Computed values

## monoclinic HfO2 in P2_1/c, pair made of interstitial Cu and Y on the Hf site (Cu_i–Y_Hf), charge -1, spin 1/2, about C1 symmetry, nucleus: Cu with 3 O at 1.94 to 2.19 Å and 4 Hf at 2.57 to 2.75 Å, part of the defect and with the most spin
PBEsol on HSE06 geometries results
remark: not checked against measurements; this charge is never the stable one
quadrupole coupling eQVzz/h of ⁶³Cu: -36.4 MHz

## rutile GeO2, Cu on the Ge site (CuGe), charge -2, spin 1/2, about C2h symmetry, nucleus: Cu with 6 O at 1.95 to 2.05 Å, part of the defect and with the most spin
HSE06 results
remark: not checked against measurements; the sign means little, as η is near 1
quadrupole coupling eQVzz/h of ⁶³Cu: -141 MHz
field-gradient asymmetry η: 0.94

## alpha-Al2O3 in R-3c, pair made of interstitial Cu and La on the Al site (Cu_i–La_Al), charge +3, spin 1, about C1 symmetry, nucleus: Cu with 6 O at 1.87 to 1.93 Å and 1 Al at 2.27 Å, part of the defect and with the most spin
r2SCAN on HSE06 geometries results
remark: not checked against measurements
quadrupole coupling eQVzz/h of ⁶³Cu: 12.6 MHz